First-principles data

At the GGA-PBEsol level, $\mathrm{V_{Mn}}$[0] in Mn$_{3}$CrHf$_{2}$ in #166 (24-atom simulation cell) (remark: doubtful) shows a N(E) within ~0.4 eV of E$_{F}$ of 1.111 states/eV per atom, a total spin moment m$_{s}$ of the cell of 3.33 μ_B and a highest spin magnetic moment among all atomic sites of 0.652 μ_B.